revTPSS gives ZrSiC2 [P3m1] a me* of 0.32 m_e.

DFT-HSE06 gives OsS2Br12 [C2/m] a theoretical bandgap energy of 1.26 eV.

DFT-HSE06 predicts that Pb2Zn3S2Se3 [Imm2] (lattice parameters set to Cd2Zn3S2Se3 values) has a theoretical Eg (direct) of 1.438 eV.

revTPSS gives intermetallic NbAg3 [P4/nmm] a near-Fermi-level density of states (DOS, window half-width ≈ 0.2 eV) of 0.509 states/eV per atom.